revPBE0 gives SnGe₂SiSeS₇ (space group P1, no. 1) an E_mix (ref. SnGe₂SiSe₈ and SnGe₂SiS₈, both P2) of 6.219 meV per atom.